Simulation summary

Calculations on N replacing O (N(O)) (next to 6 Mg) in Mg₆MnFeO₈ in P4/mmm, No. 123 (1 in 16) with DFT-PBEsol yield an electronic density of states near the Fermi level (within about 0.4 eV) of 0.223 states/eV per atom, a spin polarization ratio near the Fermi energy of 89.09 %, a total magnetization of the cell of 1.075 μB and a largest local magnetic moment (spin contribution) of 3.972 μB.

With HSE12, we obtain for Sc substituting for Ta in MgTiTa in P4/nmm (1 in 8) an electronic density of states near the Fermi level (within about 0.4 eV) of 0.575 states/eV per atom.

Calculations on B replacing C (B(C)) (6-fold site) in Al₈C₃N₄ in R3̄m, No. 166 (1 in 9) with optPBE-vdW yield an electronic density of states near the Fermi level (within about 0.4 eV) of 0.075 states/eV per atom.

Calculations on a neutral Cu vacancy in AgCu2 in I4/mmm (27-atom cell) with BLYP yield an electronic density of states near the Fermi level (within about 0.4 eV) of 0.268 states/eV per atom.

With DFT-PBEsol, we obtain for Ni replacing Co (Ni(Co)) in Ru₅Co in P3̄m1, No. 164 (16.7% Ni) an electronic density of states near the Fermi level (within about 0.4 eV) of 0.931 states/eV per atom, a spin polarization ratio near the Fermi energy of -4.65 % and a largest local magnetic moment (spin contribution) of 1.208 μB.

With r²SCAN+rVV10, we obtain for Y replacing Sr (Y(Sr)) (12-fold site) in Sr₃Zn₂Sn₂ in C2/m, No. 12 (1 in 15) an electronic density of states near the Fermi level (within about 0.4 eV) of 0.424 states/eV per atom.

With DFT-HSE06, we obtain for a neutral Sr vacancy in SrFe2P4 in I4/mmm (28-atom cell) an electronic density of states near the Fermi level (within about 0.4 eV) of 0.401 states/eV per atom.

Calculations on Pd2B in Pnnm with DFT-HSE06 yield an electronic density of states near the Fermi level (within about 0.4 eV) of 0.206 states/eV per atom.

Calculations on ScCuAlIn in Pmmm with DFT-r2SCAN yield an electronic density of states near the Fermi level (within about 0.4 eV) of 0.504 states/eV per atom.

Calculations on As replacing vanadium (As(V)) in Cu3Au-type VPt₃ (25% As) with DFT (LDA) yield an electronic density of states near the Fermi level (within about 0.4 eV) of 1.086 states/eV per atom, a spin polarization ratio near the Fermi energy of 30.68 %, a total magnetization of the cell of 2.868 μB and a largest local magnetic moment (spin contribution) of 0.859 μB.

With DFT-PBEsol, we obtain for ZrPt₃Al₂ in P6₃/mmc, No. 194 an electronic density of states near the Fermi level (within about 0.4 eV) of 0.412 states/eV per atom.

Calculations on Sc₂BiS in R3̄m, No. 166 with r²SCAN+rVV10 yield an electronic density of states near the Fermi level (within about 0.4 eV) of 0.487 states/eV per atom.